Simulation summary

Within r2SCAN+U shifted to the HSE06 gap, InTiF$_{4}$ (indium titanium fluoride) (space group C2/c) is found to have a refractive index (589 nm, nearly ⊥ bc plane) of 1.80, a n$_{b}$(589 nm) of 1.85 and a principal refractive index at 589 nm (axis inclined 3° to c) of 1.95.
intermetallic La$_{2}$Cu$_{4}$AuSn$_{3}$ (space group P$\bar{4}$m2) was studied in DFT-r2SCAN, where its spectral extent of optical hyperbolicity equals 0.00 eV and its absorptive part ε$_{2}$ of the interband dielectric function averaged from 800 to 2500 nm equals 34.
Within DFT-r2SCAN, intermetallic Zr$_{3}$WMn$_{8}$ (space group P1) is found to have a saturation magnetisation μ_0M_s of 0.028 T and a DOS spin polarization at E$_{F}$ of 16 %.
TaF$_{5}$ (tantalum fluoride) (space group Pnma) was studied in DFT-HSE06, where its computed minimum direct band gap equals 7.97 eV, its computed SOC-corrected band gap equals 7.90 eV and its computed smallest same-k valence-to-conduction gap with SOC equals 7.93 eV.
Li$_{2}$YbTaF$_{8}$ (lithium ytterbium tantalum fluoride) (space group I$\bar{4}$) was studied in DFT-r2SCAN, where its V/N equals 11.4 Å3/atom.
C18H30Ag6N4O18S2 (space group P-1) was studied in r2SCAN+rVV10, where its formation energy relative to the convex hull equals 190 meV per atom, its cohesive energy E$_{c}$ equals 4.45 eV/atom and its mass density equals 2.91 g/cm³.
Within DFT-r2SCAN, Sc4Ir2Ga (space group R-3m) is found to have a 11 component of the elastic stiffness tensor in Voigt notation of 168 GPa, a 12 component of the elastic stiffness tensor in Voigt notation of 108 GPa, a 13 component of the elastic stiffness tensor in Voigt notation of 88.5 GPa, a 33 component of the elastic stiffness tensor in Voigt notation of 175 GPa, a 44 component of the elastic stiffness tensor in Voigt notation of 51.1 GPa and a 14 component of the elastic stiffness tensor in Voigt notation of 4.8 GPa.
YScSe2 (space group R3m) was studied in DFT-r2SCAN, where its reflectivity at 450 nm equals 21 %, its reflectivity at 550 nm equals 39 %, its reflectivity at 633 nm equals 57 % and its reflectivity at 650 nm equals 60 %.
Within DFT-r2SCAN, intermetallic CaAgZn$_{2}$ (space group Cmcm) is found to have an enthalpy of formation of -0.25 eV/atom.
Within DFT-r2SCAN, intermetallic MgPtBi (space group F$\bar{4}$3m) is found to have a bare intraband plasma frequency ħω_p of 5.86 eV, a lowest plasmon energy ħω_pl of 13.86 eV, a solar-weighted absorptance of an optically thick sample of 46 %, a visible light transmittance of a 10 nm film of 46 % and an absorptive part ε$_{2}$ of the interband dielectric function averaged from 800 to 2500 nm of 7.3.
Within DFT-r2SCAN, CuTa4S8 (space group F-43m) is found to have an incompressibility of 96 GPa.
Within GW (G₀W₀@r2SCAN), Ba3Sr4O7 (space group Immm) is found to have a computed bandgap of 4.51 eV.
Ti2Co3Al (space group Cmmm) was studied in DFT-r2SCAN, where its 44 component of the elastic stiffness tensor in Voigt notation equals 116 GPa, its 55 component of the elastic stiffness tensor in Voigt notation equals 114 GPa and its 66 component of the elastic stiffness tensor in Voigt notation equals 102 GPa.
Within r2SCAN+rVV10 shifted to the HSE06 gap, Na$_{4}$Ac$_{3}$SbS$_{8}$ (space group R$\bar{3}$m) is found to have an ordinary-ray index of refraction at a wavelength of 589 nm of 2.69 and a RI at 589 nm (along c) of 2.47.
CeCo9Ge4 (space group I4/mcm) was studied in DFT-r2SCAN, where its enthalpy of formation equals -0.19 eV/atom.
Ti$_{2}$NbAuC (titanium niobium gold carbide) (space group P4/mmm) was studied in DFT-r2SCAN, where its average spin moment m$_{s}$ per Ti site including the moments it induces equals 0.30 μB and its average spin moment m$_{s}$ per Nb site including the moments it induces equals 0.38 μB.